DFT results

When Sr5NiPd3Cu in Cmc21, no. 36 is calculated with r2SCAN, the net magnetic moment is 0.00 μB/atom. We ran PBEsol on Si: the Si(001) surface with 1 C, 2 F and 1 H added, and 1 Si removed, structure e22f64 and found that its energy from the start is 0.00 eV.